{"compound": "tetragonal Ca2Pt3ZnSi4", "space_group": "P-4m2, tetragonal", "system": "neutral zinc-on-silicon antisite defect (Zn_Si) (site 3 of 3), 40-atom cell", "method": "OFR2", "density of states within about 0.4 eV of the Fermi level [states/eV per atom]": 0.383}
{"compound": "monoclinic Ca3Zn8In3", "space_group": "C2/m, monoclinic", "system": "cadmium dopant on an indium site (Cd_In) (8-fold site), 1 in 6", "method": "PET-MAD-S 1.6 (machine-learned potential)", "substitution energy [eV]": 0.17}
{"compound": "orthorhombic AgAlO2(100) surface", "space_group": "Pna2_1, orthorhombic", "system": "10.7 Å film", "method": "DFT (LDA)", "electron affinity [eV]": 4.99}
{"compound": "ScSeCl", "system": "neutral missing selenium atom (v_Se) in a sheet, 36-atom cell", "method": "DFT-PBEsol", "remark": "doubtful: the moment doesn't fit the electron count, so bands are partly filled on this k-mesh", "net spin moment of the cell [μB]": 0.513, "largest spin moment on one atom [μB]": 0.051}
{"compound": "tetragonal La2Ir3PtSn4", "space_group": "P-4m2, tetragonal", "method": "DFT-r2SCAN", "density of states within about 0.4 eV of the Fermi level [states/eV per atom]": 0.611}
{"compound": "monoclinic MnFeAu4Pd3", "space_group": "Cm, monoclinic", "method": "DFT-HSE06", "formation energy [eV/atom]": -0.32}
{"compound": "tetragonal Ta2Co", "space_group": "I4/mcm, tetragonal", "system": "lead dopant on a cobalt site (Pb_Co), 1 in 8", "method": "DFT (LDA)", "remark": "doubtful: it includes the strain energy of another functional's geometry", "substitution energy [eV]": 3.29}
{"compound": "monoclinic SrSnS2(010) surface", "space_group": "P2_1/m, monoclinic", "system": "10.4 Å film", "method": "HISS", "electron affinity [eV]": 3.05}